Simulation summary

formula  symmetry  case  theory  magnetization M [Bohr magnetons per atom]
MnFeGe (manganese iron germanide)  #59  under biaxial strain of +2.4% in the (001) plane, other dimensions fixed  DFT (LDA)  1.54